DFT results

| crystal | case | functional | remark | C_Q (e²qQ/h) of ¹⁷O [MHz] |
|---|---|---|---|---|
| amorphous Ga-Zn oxide (Ga:Zn = 1:1) | O atom (bonded to 2 Ga and 1 Zn; 3.08 Å from the defect) at an O vacancy (charge 0; the missing O was bonded to 2 Ga and 1 Zn; nearest metals Ga at 1.5 Å, Ga at 1.7 Å, Zn at 2.5 Å, Ga at 3.5 Å and Ga at 3.8 Å) | HSE06 on r2SCAN geometries | such values missed their lab check; a learned potential made the glass | 5.00 |